Simulation summary

Compound & Space group & Case & Theory & Remark & Result \\
\hline
WMoN2 & P3m1 & (0001) in-plane biaxial strain of -0.75% & PBE & - & cell parameter a 5.695 Å; lattice parameter c 5.754 Å; ρ_calc 12.65 g cm⁻³; mean nearest-neighbor separation 2.158 Å; minimum first-shell coordination distance d_min of N 2.139 Å; maximum first-shell N–neighbour separation r_max 2.233 Å \\
Mg2ZrSiO6 & R3 & - & rigid-ion Morse (force field) & - & volume per atom 10.5 A^3/atom \\
IGZO & R3m & +1% [11-20] uniaxial strain & MACE-MPA-0 (machine-learned potential) & - & volume per atom 12.2 A^3/atom \\
hexagonal diamond (carbon) & - & (10-10) biaxial strain, ε∥ = -4.5%, ε⊥ = 0 & PET-OMat-S (machine-learned potential) & - & ΔE vs. the undeformed cell 97.71 meV atom⁻¹; average in-plane normal stress (+ tensile, − compressive) -66.41 GPa \\
MgHgZnTe3 & P3m1 & -3% biaxial strain in the (0001) plane & PBE & - & lowest ω_opt(Γ) (< 0 if imaginary) 22.61 cm^-1 \\
SrAl2ZrO6 & Imm2 & - & PBE+U & - & calculated electronic band gap 3.54 eV \\
Cu2GaAlO4 & P-3m1 & - & WC & doubtful: it includes the strain energy of another functional's geometry & formation enthalpy -1.72 eV/atom \\
LiY3Pd2Cd2 & R-3m & - & revPBE & - & formation enthalpy -0.32 eV/atom \\